Computed values

Ca2IrZnC (No. 123) | HSE | bulk modulus K 79 GPa
Cd3Hg2Se3Te2 (No. 8) | MACE-MPA-0+D3(BJ) (machine-learned potential) | bulk modulus K 41 GPa
Rh3Al2In (No. 123) | PET-OMat-S (machine-learned potential) | bulk modulus K 169 GPa
ordered K0.4Li0.6I (No. 12) | GGA-PBEsol | bulk modulus K 14 GPa
MgLaScCd (No. 216) | SevenNet-0 (machine-learned potential) | bulk modulus K 49 GPa
V4AgCuC2 (No. 187) | PET-MAD-S 1.6 (machine-learned potential) | bulk modulus K 159 GPa
LiInS2 (lithium thioindate) (No. 156) | GGA-PBEsol | bulk modulus K 51 GPa
LiPt2Au9 (No. 164) | MACE-MPA-0 (machine-learned potential) | bulk modulus K 135 GPa
chalcopyrite MgSiP2 (I-42d) | GGA-PBEsol | bulk modulus K 76 GPa
Sn2HfS3Se3 (No. 156) | PET-OMat-S+D3(BJ) (machine-learned potential) | bulk modulus K 38 GPa
Li2PbGeCl6 (No. 146) | HISS | bulk modulus K 13 GPa
MgScGa2 (No. 123) | HSE | bulk modulus K 72 GPa
BaRhIrSn2 (No. 119) | PET-OMat-S (machine-learned potential) | bulk modulus K 58 GPa
V7W (No. 139) | GGA-PBEsol | bulk modulus K 211 GPa
Nb5Cr (P4/mmm) | HSE | bulk modulus K 190 GPa
In3PAsSb (No. 8) | GGA-PBEsol | bulk modulus K 53 GPa
ordered Ba0.5Ca1.5Zn (No. 99) | HSE | bulk modulus K 20 GPa
CaCu2Si2 (No. 69) | GGA-PBEsol | bulk modulus K 103 GPa; vs observed: CaCu2Si2 (I4/mmm): bulk modulus = 93 GPa
SrLaFe2O6 (Fm-3m) | HSE | bulk modulus K 184 GPa
BaYSe2F (P4/mmm) | PET-MAD-S 1.6 (machine-learned potential) | bulk modulus K 58 GPa
Li3SbSe2Te2 (No. 35) | GGA-PBEsol | bulk modulus K 7 GPa
MgAl2B6 (No. 191) | PET-OMat-S (machine-learned potential) | bulk modulus K 189 GPa
Y4SiSeS2 (No. 10) | GGA-PBEsol | bulk modulus K 87 GPa
TiTa3C2P2 (No. 156) | HSE | bulk modulus K 248 GPa